Calculated properties

HfNb$_{2}$S$_{6}$ (hafnium niobium sulfide) (P-31m, #162) by DFT-r2SCAN → DOS within ~0.2 eV of E$_{F}$ 0.538 states/eV per atom
ordered NaHgTe$_{0.75}$Se$_{0.25}$ (Cm, #8) by DFT-r2SCAN → V/N 32.3 Å³/atom
Zn-Pb-Bi compound ZnPbBi$_{2}$ (I-42d, #122) by HISS → V/N 35.4 Å³/atom
ordered Ba$_{0.8}$Ca$_{0.2}$Se (R-3m, #166), +1.12% shear deformation between [0001] and [1-100] by DFT-HSE06 → computed minimum direct band gap 3.031 eV
Ca2RhCuN (P4/mmm) by DFT-HSE06 → computed VBM–CBM gap 0.00 eV
Nb-Ti-Ru compound NbTi$_{2}$Ru$_{3}$ (P4/mmm, #123) by PET-OMAD-S (machine-learned potential) → G$_{Hill}$ 86.61 GPa, Young's modulus E in the Hill approximation 229.3 GPa, elastic constant C$_{11}$ 342.9 GPa, elastic constant C$_{12}$ 124.2 GPa, elastic constant C$_{13}$ 171.2 GPa, elastic constant C$_{33}$ 339.0 GPa
ordered Mg$_{0.25}$Zn$_{0.75}$Te (P3m1, #156) by B3PW91 → V/N 30.3 Å³/atom
CdZn$_{2}$SSe$_{2}$ (Cm, #8), ε = +3% along [100], all other strain components zero by TASK → computed VBM–CBM gap 2.38 eV
Hf-Nb compound HfNb$_{2}$ (P-62m, #189) by HISS → DOS within ~0.2 eV of E$_{F}$ 1.060 states/eV per atom
Y$_{2}$LuF$_{3}$Br$_{6}$ (C2/m, #12) by HSE06+D3(BJ) → heat of formation -2.97 eV per atom
NiTaP$_{2}$ (nickel tantalum phosphide) (P6$_{3}$/mmc, #194) by DFT-HSE06 → heat of formation -0.79 eV per atom
FH₂RbSr (P4/mmm), lattice parameters set to RbCaH₂F values by DFT-r2SCAN → lowest zone-centre optic mode frequency (negative when imaginary) -165.2 cm⁻¹